DFT results

HSE06 hybrid DFT run on AgCoCl3, neutral Cl vacancy (site 1 of 3) in a sheet, 20-atom cell (remark: not the ground state; doubtful: the run may have ended in a false, metastable or unconverged electronic or spin state) finished: computed maximum gap around the Fermi energy = 2.176 eV, computed gap between the highest occupied and lowest unoccupied levels = 2.176 eV
DFT (PBEsol) run on Li2O (P42/mnm), (001) surface, t_film = 13.8 Å finished: ionization potential = 4.9 eV
GAM run on alpha-V2O5 (Pmmn), Mn substituting for V, 25% Mn finished: total spin magnetic moment of the cell = 2 μB, maximum atom-resolved spin moment = 2.034 μB
DFT-LDA run on RuIr2Co, (100) film, about 8 Å thick ({110} on the underlying tetragonal axes) finished: net spin moment = 0.1 μB/atom
LDA (VWN) run on Pt5Ni3 (P4/mmm), Zn_Ni (site 1 of 2), 16.7% Zn doping finished: N(E) within ~0.4 eV of EF = 1.399 states/eV per atom, spin polarization near EF = -17.64 %, maximum atom-resolved spin moment = 0.586 μB
DFT (PBEsol) run on CaHf3N4 (P63/mmc), Na substituting for Ca, 1 in 6 finished: N(E) within ~0.4 eV of EF = 0.224 states/eV per atom
r2SCAN meta-GGA run on Ag3GaTe4 (I-42m) finished: a = 6.237 angstrom, c lattice constant = 12.67 angstrom
SOGGA run on TiNb2Ga4 (I4/mmm), neutral Ga vacancy, 28-atom cell, from the pure elements (remark: doubtful: it includes the strain energy of another functional's geometry) finished: E_form = 3.0 eV
HSEsol run on Ba2Sr6Ca (C2/m), (100) surface, t_film = 18.7 Å finished: E_vac − EF = 2.5 eV
DFT (PBEsol) run on Pd5Ag (C2/m) finished: mean atomic volume = 15 Å³ per atom
WC run on NbW2Mo (F-43m) finished: N(E) within ~0.2 eV of EF = 0.444 states/eV per atom, mean magnitude of the group velocity on the Fermi surface = 7.568 10⁵ m/s
r2SCAN meta-GGA run on MgBe2P2 (P-3m1), (11-20) surface, 9.1 Å film finished: ionization potential = 5.0 eV